First-principles data

At the HISS level, Ga4 In1 P5 in R3m shows a calculated band gap of 2.31 eV.
According to DFT-HSE06, Be1 Cd1 P4 Si2 in Ama2 has a calculated band gap of 0.00 eV.
According to DFT-HSE06, Fe1 H1 Ti1 in Pmma has a calculated band gap of 0.00 eV.
At the DFT-HSE06 level, a (100)-cut slab of Ba1 Pt2 Zn4 (approximately 8 Å thick, indexed in the ordered unit cell, with Ga on the outermost Zn sites) shows a calculated band gap of 0.00 eV.
According to OFR2, the (100) surface of N4 Sc4 Ti1 in I4/m (film 13.9 angstroms in thickness) has a calculated band gap of 0.00 eV.
According to HISS, the (10-10) surface of K2UF6 in P-62m (11.3 Å film) has a calculated band gap of 5.27 eV.
According to DFT-HSE06, a (100) film of CeCoGeH (about 10 Å thick, with La for the outermost Ce) has a calculated band gap of 0.00 eV.
At the DFT-PBEsol level, a (112̄0)-cut slab of Mg2 Pb1 S3 (approximately 8 Å thick, indexed in the ordered unit cell, with Sn on the outermost Pb sites) shows a calculated band gap of 1.53 eV.